W2Ta2CN3 (Imm2), (100) facet, film 5.8 angstroms in thickness / r²SCAN / surface energy 3.1 J/m2
zinc-blende AlP (F-43m), (110) facet, film 5.8 angstroms in thickness / DFT-LDA / ionization potential 5.6 eV